[hybrid DFT (HSE06)] tetragonal YCuOBr2 in P4/nmm: calculated bandgap energy = 3.23 eV
[hybrid DFT (HSE06)] tetragonal AgCu2SbTe4 in I-42m: calculated bandgap energy = 0.00 eV
[hybrid DFT (HSE06)] cubic Ba2RhNbO6 in Fm-3m: calculated bandgap energy = 2.87 eV
[DFT (r2SCAN)] rhombohedral ScTiN2 in R-3m, treated as non-magnetic: calculated bandgap energy = 0.00 eV
[hybrid DFT (HSE06)] cubic Cs2LiSbBr6 in Fm-3m: calculated bandgap energy = 2.99 eV
[hybrid DFT (HSE06)] trigonal Li6Zn3N4 in P-3m1: calculated bandgap energy = 1.54 eV
[hybrid DFT (HSE06)] orthorhombic Tl3InZr2O10 in Pmc2_1: calculated bandgap energy = 1.70 eV
[hybrid DFT (HSE06)] trigonal SnHPO3 (stannous phosphite) in P-3: calculated bandgap energy = 3.74 eV
[GW (G0W0@r2SCAN)] cubic NaLi2Sb in Fm-3m, start: r²SCAN: calculated bandgap energy = 1.80 eV
[hybrid DFT (HSE06)] rhombohedral Cd2Cr3IrS8 in R-3m: calculated bandgap energy = 2.49 eV
[DFT (r2SCAN)] trigonal KNb2CS2 in P-3m1: calculated bandgap energy = 0.00 eV
[r2SCANh] MoSn15Ge16Si31As in P1: calculated bandgap energy = 0.60 eV